{"formula": "IrO2", "sg": "P42/mnm", "case": "dissolved K, rich limits set by the pure elements or spontaneous vacancies, ignoring other compounds", "xc": "optB86b-vdW on r²SCAN geometries", "remark": "the same calculation in r2SCAN missed its lab check; this route is in doubt", "equilibrium activation energy of diffusion by Ir vacancies, from its most stable site (Ir-rich) [eV]": 6.87, "equilibrium activation energy of diffusion by Ir vacancies, from its most stable site (O-rich) [eV]": 4.03}